Computed values

According to r2SCAN, hexagonal TiO [P-62m, #189] has a shear modulus of 145 GPa and an E of 360 GPa.
According to a calculation of effective masses (r2SCAN on HSE06's structure, without spin-orbit coupling), 8H-SiC has an energy separation between the CBM and the opposite-spin conduction band edge of 0.00 eV, an interband spacing to the next-higher band at the electron band edge of 0.35 eV, a minimum VB1–VB2 splitting over states near the VBM of 0.00 eV, a minimum eigenvalue of the hole effective-mass tensor of 1.18 m₀, a m_h* along the heaviest direction of 1.45 m₀ and a splitting between the spin-up and spin-down valence band maxima of 0.00 eV. Measurements on SiC (6H, P63mc) find a hole mass of 1 m_e.
According to r2SCAN, Bi2Cd3I12 [P-31m] has a formation energy from the elements of -0.63 eV atom⁻¹.
According to G₀W₀@r2SCAN, orthorhombic TaSmON2 [P2_12_12_1, #19] (remark: 4f levels left out) has a lowest direct r2SCAN+G0W0 bandgap of 2.45 eV and a r2SCAN-based G0W0 direct–fundamental gap difference of 0.06 eV.
According to r2SCAN, hexagonal Tc2Mo2C3 (20-21) [P6_3/mmc, #194] has an electron work function of 4.86 eV.
According to r2SCAN+rVV10, the (112) surface of W3TeSe5 [Cm] has a surface energy of 1.03 J m-2.
According to r2SCAN, Sc3Hf3Pd2Al4 [F-43m] has an average volume per atom of 18.8 A^3/atom.
According to r2SCAN, tetragonal PbPt2Y2Sm3 [P-42m, #111] (remark: 4f moments left out) has a largest atomic magnetic moment of 0.06 μ_B, a net magnetization of 0.02 T, a spin polarization ratio at the Fermi energy (absolute value) of 0.00 % and a magnetic energy difference ΔE = E_other − E_FM (lowest-energy other order) of 8 meV per magnetic atom.